Relaxed structures from a DFT study of BF3 adsorbed on fluorinated anatase TiO2(101), with 5.2 terminal F and 5.2 bridging F per nm²

They can include metastable forms and reference structures, such as a clean host or a free molecule. Learned potentials proposed many of the starting structures, and made any amorphous part.

A slab (BF27O84Ti48), relaxed in r2SCAN+rVV10 with the first 42 atoms held:
160
Lattice="11.3252 0 0 0 10.2475 0 0 0 32" pbc="T T F"
F 3.767 3.546 5.002
F 7.538 3.544 5.002
F 11.314 3.545 5
F 1.879 8.669 5.002
F 5.65 8.667 5.001
F 9.429 8.669 5.001
F 3.764 1.224 6.089
F 7.542 1.224 6.09
F 11.317 1.224 6.089
F 1.877 6.347 6.089
F 5.652 6.347 6.089
F 9.429 6.348 6.089
Ti 3.766 3.128 6.697
Ti 7.542 3.128 6.697
Ti 11.317 3.127 6.695
Ti 1.878 8.25 6.697
Ti 5.652 8.25 6.696
Ti 9.428 8.251 6.696
O 1.878 3.411 6.979
O 5.653 3.412 6.982
O 9.428 3.411 6.98
O 3.765 8.535 6.982
O 7.541 8.535 6.98
O 11.316 8.536 6.98
O 3.765 4.921 7.495
O 7.541 4.921 7.494
O 11.316 4.92 7.494
O 1.878 10.044 7.495
O 5.653 10.044 7.493
O 9.428 10.045 7.494
Ti 3.766 0.142 7.724
Ti 7.541 0.141 7.724
Ti 11.317 0.142 7.724
Ti 1.879 5.265 7.725
Ti 5.654 5.265 7.725
Ti 9.43 5.266 7.725
O 3.767 1.957 8.402
O 7.542 1.957 8.403
O 11.316 1.958 8.403
O 1.879 7.081 8.402
O 5.655 7.081 8.403
O 9.43 7.081 8.403
O 1.878 4.924 9.568
O 5.653 4.924 9.568
O 9.429 4.925 9.567
O 3.766 10.049 9.568
O 7.54 10.048 9.567
O 11.316 10.049 9.567
Ti 3.766 1.676 10.265
Ti 7.541 1.676 10.264
Ti 11.316 1.676 10.264
Ti 1.878 6.799 10.265
Ti 5.653 6.8 10.265
Ti 9.429 6.799 10.265
O 1.879 2.019 10.468
O 5.653 2.018 10.469
O 9.429 2.018 10.469
O 3.766 7.143 10.468
O 7.541 7.142 10.468
O 11.316 7.143 10.468
O 3.766 3.508 11.025
O 7.541 3.508 11.024
O 11.316 3.508 11.025
O 1.878 8.632 11.025
O 5.653 8.632 11.025
O 9.429 8.632 11.025
Ti 1.878 3.854 11.222
Ti 5.654 3.854 11.221
Ti 9.429 3.854 11.222
Ti 3.766 8.979 11.22
Ti 7.541 8.978 11.221
Ti 11.316 8.979 11.223
O 3.765 0.588 11.908
O 7.541 0.588 11.906
O 11.317 0.589 11.907
O 1.878 5.711 11.907
O 5.653 5.712 11.907
O 9.429 5.712 11.907
O 1.878 3.554 13.095
O 5.652 3.554 13.094
O 9.428 3.554 13.094
O 3.766 8.677 13.095
O 7.539 8.677 13.093
O 11.315 8.679 13.095
Ti 3.765 0.285 13.776
Ti 7.541 0.286 13.774
Ti 11.316 0.284 13.775
Ti 1.876 5.407 13.775
Ti 5.652 5.409 13.774
Ti 9.428 5.409 13.774
O 1.878 0.633 13.979
O 5.652 0.632 13.977
O 9.429 0.633 13.976
O 3.765 5.756 13.977
O 7.54 5.758 13.975
O 11.315 5.756 13.977
O 3.765 2.12 14.539
O 7.54 2.12 14.536
O 11.316 2.121 14.538
O 1.878 7.245 14.532
O 5.651 7.244 14.541
O 9.428 7.244 14.539
Ti 5.653 2.458 14.748
Ti 9.428 2.458 14.748
Ti 3.763 7.582 14.744
Ti 7.54 7.583 14.747
Ti 1.877 2.458 14.751
Ti 11.316 7.581 14.751
O 1.878 4.346 15.432
O 5.653 4.345 15.429
O 9.426 4.345 15.428
O 3.763 9.466 15.431
O 7.543 9.47 15.427
O 11.317 9.469 15.433
O 1.876 2.189 16.612
O 5.653 2.19 16.608
O 9.429 2.189 16.608
O 0 7.311 16.608
O 3.751 7.307 16.611
O 7.539 7.316 16.607
Ti 1.872 4.028 17.264
Ti 5.656 4.031 17.26
Ti 9.429 4.033 17.26
Ti 11.314 9.149 17.262
Ti 3.765 9.162 17.266
Ti 7.541 9.158 17.259
O 3.764 4.371 17.508
O 7.54 4.361 17.513
O 11.316 4.364 17.509
O 1.876 9.476 17.53
O 5.656 9.496 17.5
O 9.427 9.493 17.506
O 3.763 0.751 18.028
O 7.541 0.757 18.033
O 11.317 0.752 18.035
O 5.654 5.877 18.023
O 9.426 5.878 18.019
O 1.874 5.875 18.053
Ti 1.874 1.029 18.338
Ti 5.655 1.034 18.326
Ti 9.43 1.034 18.328
Ti 3.769 6.164 18.298
Ti 7.544 6.159 18.323
Ti 11.316 6.154 18.346
F 1.881 2.934 18.911
F 5.646 2.937 18.907
F 9.431 2.938 18.906
F 11.269 8.05 18.908
F 3.818 8.064 18.899
F 7.541 8.063 18.904
F 1.882 0.61 20.03
F 5.649 0.606 20.017
F 9.428 0.608 20.02
F 7.541 5.736 20.015
F 11.268 5.685 20.022
F 3.776 5.754 20.018
F 1.893 7.593 20.909
B 2.565 6.92 21.825
F 2.078 5.796 22.29
F 3.67 7.424 22.316

A slab (BF27O84Ti48), relaxed in r2SCAN+rVV10 with the first 42 atoms held:
160
Lattice="11.3252 0 0 0 10.2475 0 0 0 32" pbc="T T F"
F 3.767 3.546 5.002
F 7.538 3.544 5.002
F 11.314 3.545 5
F 1.879 8.669 5.002
F 5.65 8.667 5.001
F 9.429 8.669 5.001
F 3.764 1.224 6.089
F 7.542 1.224 6.09
F 11.317 1.224 6.089
F 1.877 6.347 6.089
F 5.652 6.347 6.089
F 9.429 6.348 6.089
Ti 3.766 3.128 6.697
Ti 7.542 3.128 6.697
Ti 11.317 3.127 6.695
Ti 1.878 8.25 6.697
Ti 5.652 8.25 6.696
Ti 9.428 8.251 6.696
O 1.878 3.411 6.979
O 5.653 3.412 6.982
O 9.428 3.411 6.98
O 3.765 8.535 6.982
O 7.541 8.535 6.98
O 11.316 8.536 6.98
O 3.765 4.921 7.495
O 7.541 4.921 7.494
O 11.316 4.92 7.494
O 1.878 10.044 7.495
O 5.653 10.044 7.493
O 9.428 10.045 7.494
Ti 3.766 0.142 7.724
Ti 7.541 0.141 7.724
Ti 11.317 0.142 7.724
Ti 1.879 5.265 7.725
Ti 5.654 5.265 7.725
Ti 9.43 5.266 7.725
O 3.767 1.957 8.402
O 7.542 1.957 8.403
O 11.316 1.958 8.403
O 1.879 7.081 8.402
O 5.655 7.081 8.403
O 9.43 7.081 8.403
O 1.878 4.925 9.567
O 5.654 4.925 9.568
O 9.429 4.925 9.568
O 3.766 10.049 9.567
O 7.54 10.048 9.567
O 11.316 10.049 9.567
Ti 3.766 1.676 10.265
Ti 7.542 1.675 10.264
Ti 11.316 1.676 10.264
Ti 1.878 6.8 10.265
Ti 5.654 6.8 10.265
Ti 9.429 6.8 10.265
O 1.879 2.019 10.468
O 5.654 2.019 10.468
O 9.429 2.019 10.469
O 3.766 7.143 10.468
O 7.541 7.143 10.468
O 11.316 7.143 10.468
O 3.766 3.509 11.023
O 7.541 3.509 11.025
O 11.316 3.509 11.025
O 1.879 8.633 11.025
O 5.654 8.632 11.026
O 9.429 8.633 11.025
Ti 1.879 3.854 11.221
Ti 5.654 3.855 11.22
Ti 9.429 3.855 11.223
Ti 3.766 8.979 11.221
Ti 7.542 8.979 11.222
Ti 11.316 8.979 11.222
O 3.766 0.589 11.907
O 7.542 0.588 11.907
O 11.316 0.589 11.907
O 1.879 5.713 11.906
O 5.654 5.712 11.907
O 9.428 5.713 11.907
O 1.88 3.555 13.094
O 5.653 3.554 13.094
O 9.429 3.556 13.095
O 3.766 8.679 13.095
O 7.541 8.678 13.096
O 11.316 8.679 13.095
Ti 3.766 0.286 13.775
Ti 7.542 0.285 13.775
Ti 11.316 0.286 13.775
Ti 1.878 5.411 13.774
Ti 5.654 5.411 13.775
Ti 9.428 5.41 13.775
O 1.879 0.635 13.977
O 5.654 0.634 13.975
O 9.429 0.633 13.978
O 3.766 5.758 13.977
O 7.541 5.759 13.977
O 11.316 5.759 13.976
O 3.767 2.122 14.54
O 7.541 2.122 14.532
O 11.316 2.122 14.538
O 1.878 7.245 14.538
O 5.653 7.245 14.54
O 9.428 7.246 14.539
Ti 1.878 2.46 14.747
Ti 5.655 2.46 14.742
Ti 3.766 7.583 14.748
Ti 11.316 7.583 14.75
Ti 9.428 2.458 14.751
Ti 7.541 7.583 14.752
O 1.875 4.347 15.427
O 5.656 4.344 15.428
O 9.427 4.347 15.432
O 3.767 9.471 15.43
O 7.539 9.47 15.432
O 11.318 9.47 15.43
O 1.879 2.193 16.608
O 5.665 2.186 16.607
O 9.421 2.189 16.608
O 3.764 7.316 16.609
O 7.543 7.314 16.612
O 11.315 7.314 16.61
Ti 1.877 4.036 17.259
Ti 5.653 4.043 17.262
Ti 9.429 4.028 17.262
Ti 3.762 9.156 17.262
Ti 7.546 9.154 17.264
Ti 11.315 9.158 17.261
O 3.762 4.375 17.498
O 7.542 4.356 17.527
O 11.316 4.372 17.506
O 1.878 9.488 17.514
O 5.654 9.494 17.514
O 9.428 9.489 17.511
O 3.765 0.755 18.027
O 7.544 0.755 18.04
O 11.316 0.755 18.027
O 1.877 5.881 18.037
O 5.655 5.878 18.026
O 9.426 5.877 18.036
Ti 1.874 1.037 18.327
Ti 5.65 1.043 18.295
Ti 9.426 1.034 18.343
Ti 3.763 6.158 18.328
Ti 7.544 6.154 18.337
Ti 11.314 6.159 18.329
F 1.878 2.941 18.905
F 5.599 2.948 18.891
F 9.473 2.929 18.907
F 3.77 8.062 18.909
F 7.539 8.06 18.911
F 11.314 8.063 18.908
F 1.879 0.614 20.019
F 9.45 0.571 20.023
F 5.661 0.659 20.02
F 3.773 5.729 20.018
F 7.533 5.736 20.03
F 11.313 5.733 20.021
F 7.516 2.583 20.897
B 6.597 2.208 21.768
F 5.467 2.871 21.839
F 6.85 1.227 22.596

A slab (BF27O84Ti48), relaxed in r2SCAN+rVV10 with the first 42 atoms held:
160
Lattice="11.3252 0 0 0 10.2475 0 0 0 32" pbc="T T F"
F 3.767 3.546 5.002
F 7.538 3.544 5.002
F 11.314 3.545 5
F 1.879 8.669 5.002
F 5.65 8.667 5.001
F 9.429 8.669 5.001
F 3.764 1.224 6.089
F 7.542 1.224 6.09
F 11.317 1.224 6.089
F 1.877 6.347 6.089
F 5.652 6.347 6.089
F 9.429 6.348 6.089
Ti 3.766 3.128 6.697
Ti 7.542 3.128 6.697
Ti 11.317 3.127 6.695
Ti 1.878 8.25 6.697
Ti 5.652 8.25 6.696
Ti 9.428 8.251 6.696
O 1.878 3.411 6.979
O 5.653 3.412 6.982
O 9.428 3.411 6.98
O 3.765 8.535 6.982
O 7.541 8.535 6.98
O 11.316 8.536 6.98
O 3.765 4.921 7.495
O 7.541 4.921 7.494
O 11.316 4.92 7.494
O 1.878 10.044 7.495
O 5.653 10.044 7.493
O 9.428 10.045 7.494
Ti 3.766 0.142 7.724
Ti 7.541 0.141 7.724
Ti 11.317 0.142 7.724
Ti 1.879 5.265 7.725
Ti 5.654 5.265 7.725
Ti 9.43 5.266 7.725
O 3.767 1.957 8.402
O 7.542 1.957 8.403
O 11.316 1.958 8.403
O 1.879 7.081 8.402
O 5.655 7.081 8.403
O 9.43 7.081 8.403
O 1.877 4.924 9.568
O 5.651 4.924 9.57
O 9.426 4.925 9.566
O 3.768 10.049 9.567
O 7.542 10.049 9.568
O 11.317 10.049 9.567
Ti 3.763 1.676 10.264
Ti 7.54 1.675 10.264
Ti 11.315 1.677 10.264
Ti 1.88 6.801 10.265
Ti 5.657 6.797 10.265
Ti 9.43 6.802 10.265
O 1.877 2.022 10.467
O 5.651 2.019 10.467
O 9.427 2.02 10.467
O 3.77 7.141 10.469
O 7.542 7.142 10.471
O 11.319 7.143 10.468
O 3.765 3.508 11.029
O 7.537 3.509 11.023
O 11.314 3.509 11.029
O 1.881 8.633 11.021
O 5.656 8.631 11.025
O 9.431 8.633 11.024
Ti 1.876 3.857 11.223
Ti 5.652 3.85 11.224
Ti 9.426 3.856 11.219
Ti 3.77 8.977 11.22
Ti 7.543 8.98 11.225
Ti 11.319 8.979 11.221
O 3.761 0.589 11.906
O 7.533 0.593 11.907
O 11.313 0.589 11.905
O 1.886 5.714 11.906
O 5.663 5.704 11.912
O 9.435 5.714 11.904
O 5.65 3.542 13.105
O 1.875 3.56 13.097
O 9.41 3.558 13.09
O 3.77 8.678 13.09
O 7.549 8.685 13.095
O 11.324 8.681 13.094
Ti 3.757 0.284 13.772
Ti 7.535 0.291 13.776
Ti 11.31 0.29 13.773
Ti 1.886 5.413 13.776
Ti 5.665 5.404 13.776
Ti 9.434 5.42 13.773
O 1.874 0.633 13.98
O 5.646 0.644 13.973
O 9.42 0.643 13.972
O 0.001 5.766 13.973
O 3.776 5.753 13.976
O 7.548 5.753 13.986
O 3.759 2.119 14.546
O 11.313 2.127 14.521
O 1.888 7.248 14.539
O 5.662 7.241 14.529
O 9.434 7.25 14.538
O 7.53 2.12 14.574
Ti 1.871 2.464 14.75
Ti 9.426 2.47 14.741
Ti 0.001 7.587 14.749
Ti 3.778 7.577 14.746
Ti 5.641 2.455 14.758
Ti 7.547 7.588 14.758
O 5.663 4.329 15.44
O 1.908 4.354 15.437
O 9.469 4.358 15.415
O 3.77 9.462 15.421
O 7.508 9.476 15.424
O 11.295 9.477 15.428
O 1.851 2.199 16.605
O 9.456 2.216 16.598
O 0.007 7.324 16.609
O 3.79 7.307 16.604
O 7.538 7.334 16.606
O 5.592 2.174 16.658
Ti 1.904 4.035 17.268
Ti 5.695 4.064 17.275
Ti 9.46 4.057 17.251
Ti 3.749 9.148 17.251
Ti 7.507 9.206 17.266
Ti 11.29 9.165 17.26
O 7.581 4.43 17.442
O 0.017 4.381 17.518
O 1.86 9.488 17.505
O 9.402 9.502 17.511
O 3.797 4.341 17.562
O 5.622 9.538 17.56
O 3.743 0.767 17.93
O 7.517 0.809 17.921
O 11.293 0.762 18.028
O 1.908 5.885 18.029
O 5.672 5.881 18.036
O 9.461 5.905 18.036
Ti 1.814 1.03 18.32
Ti 5.543 1.106 18.337
Ti 9.357 1.057 18.299
Ti 0.022 6.172 18.336
Ti 7.581 6.191 18.312
Ti 3.788 6.157 18.35
F 1.88 2.926 18.908
F 5.951 2.968 18.892
F 9.405 2.966 18.888
F 3.748 8.062 18.902
F 7.531 8.088 18.896
F 11.302 8.075 18.908
F 6.261 0.235 20.013
F 1.859 0.572 19.997
F 9.347 0.644 19.993
F 0.032 5.745 20.026
F 3.79 5.742 20.04
F 7.566 5.746 19.999
F 4.487 1.509 20.148
B 5.221 0.628 21.071
F 4.503 9.795 21.37
F 5.817 1.312 22.037

A slab (BF27O84Ti48), relaxed in r2SCAN+rVV10 with the first 42 atoms held:
160
Lattice="11.3252 0 0 0 10.2475 0 0 0 32" pbc="T T F"
F 3.767 3.546 5.002
F 7.538 3.544 5.002
F 11.314 3.545 5
F 1.879 8.669 5.002
F 5.65 8.667 5.001
F 9.429 8.669 5.001
F 3.764 1.224 6.089
F 7.542 1.224 6.09
F 11.317 1.224 6.089
F 1.877 6.347 6.089
F 5.652 6.347 6.089
F 9.429 6.348 6.089
Ti 3.766 3.128 6.697
Ti 7.542 3.128 6.697
Ti 11.317 3.127 6.695
Ti 1.878 8.25 6.697
Ti 5.652 8.25 6.696
Ti 9.428 8.251 6.696
O 1.878 3.411 6.979
O 5.653 3.412 6.982
O 9.428 3.411 6.98
O 3.765 8.535 6.982
O 7.541 8.535 6.98
O 11.316 8.536 6.98
O 3.765 4.921 7.495
O 7.541 4.921 7.494
O 11.316 4.92 7.494
O 1.878 10.044 7.495
O 5.653 10.044 7.493
O 9.428 10.045 7.494
Ti 3.766 0.142 7.724
Ti 7.541 0.141 7.724
Ti 11.317 0.142 7.724
Ti 1.879 5.265 7.725
Ti 5.654 5.265 7.725
Ti 9.43 5.266 7.725
O 3.767 1.957 8.402
O 7.542 1.957 8.403
O 11.316 1.958 8.403
O 1.879 7.081 8.402
O 5.655 7.081 8.403
O 9.43 7.081 8.403
O 1.878 4.925 9.567
O 5.653 4.925 9.568
O 9.429 4.925 9.567
O 3.766 10.049 9.567
O 7.54 10.048 9.567
O 11.316 10.049 9.567
Ti 3.766 1.675 10.265
Ti 7.541 1.676 10.264
Ti 11.316 1.676 10.264
Ti 1.879 6.8 10.265
Ti 5.654 6.8 10.265
Ti 9.429 6.8 10.265
O 1.879 2.019 10.468
O 5.654 2.019 10.468
O 9.429 2.019 10.469
O 3.766 7.143 10.468
O 7.542 7.143 10.469
O 11.317 7.143 10.468
O 3.766 3.508 11.024
O 7.541 3.509 11.023
O 11.316 3.509 11.025
O 1.879 8.633 11.024
O 5.654 8.632 11.025
O 9.429 8.633 11.025
Ti 1.878 3.855 11.223
Ti 5.654 3.854 11.219
Ti 9.429 3.854 11.221
Ti 3.766 8.978 11.222
Ti 7.542 8.979 11.222
Ti 11.317 8.979 11.222
O 3.765 0.588 11.907
O 7.541 0.588 11.907
O 11.317 0.589 11.907
O 1.88 5.713 11.907
O 5.654 5.712 11.907
O 9.429 5.712 11.906
O 1.878 3.556 13.095
O 5.654 3.554 13.093
O 9.427 3.554 13.093
O 3.766 8.678 13.095
O 7.542 8.679 13.095
O 11.317 8.679 13.094
Ti 3.765 0.284 13.775
Ti 7.542 0.286 13.775
Ti 11.316 0.286 13.775
Ti 1.879 5.41 13.775
Ti 5.654 5.411 13.775
Ti 9.43 5.41 13.774
O 1.878 0.632 13.978
O 5.653 0.633 13.975
O 9.428 0.634 13.976
O 3.767 5.758 13.977
O 7.541 5.758 13.977
O 11.317 5.758 13.976
O 3.766 2.122 14.532
O 7.54 2.121 14.54
O 11.317 2.121 14.538
O 1.879 7.246 14.539
O 5.654 7.245 14.54
O 9.429 7.245 14.538
Ti 5.652 2.459 14.741
Ti 9.429 2.46 14.747
Ti 7.542 7.583 14.748
Ti 11.317 7.582 14.749
Ti 1.879 2.458 14.751
Ti 3.766 7.582 14.752
O 1.881 4.347 15.431
O 5.652 4.344 15.427
O 9.433 4.347 15.427
O 3.768 9.47 15.432
O 7.541 9.47 15.43
O 11.315 9.47 15.43
O 1.886 2.189 16.607
O 5.642 2.186 16.607
O 9.428 2.193 16.608
O 3.765 7.313 16.612
O 7.543 7.315 16.609
O 11.318 7.314 16.609
Ti 1.878 4.028 17.262
Ti 5.655 4.043 17.262
Ti 9.431 4.036 17.259
Ti 3.761 9.154 17.264
Ti 7.545 9.155 17.261
Ti 11.318 9.158 17.261
O 3.765 4.355 17.527
O 7.545 4.375 17.498
O 11.317 4.371 17.506
O 1.879 9.489 17.511
O 5.654 9.494 17.513
O 9.429 9.488 17.514
O 3.763 0.755 18.038
O 7.542 0.755 18.027
O 11.316 0.755 18.027
O 1.882 5.876 18.036
O 5.652 5.878 18.026
O 9.43 5.881 18.036
Ti 1.881 1.033 18.343
Ti 5.657 1.043 18.294
Ti 9.433 1.037 18.326
Ti 3.764 6.153 18.337
Ti 7.544 6.157 18.328
Ti 11.318 6.159 18.329
F 1.834 2.929 18.906
F 5.709 2.948 18.89
F 9.43 2.941 18.904
F 3.768 8.06 18.911
F 7.538 8.061 18.909
F 11.319 8.062 18.908
F 1.858 0.571 20.023
F 9.429 0.613 20.018
F 5.646 0.662 20.02
F 3.775 5.736 20.03
F 7.535 5.728 20.018
F 11.319 5.732 20.021
F 3.796 2.598 20.895
B 4.709 2.214 21.767
F 5.839 2.874 21.853
F 4.45 1.225 22.586
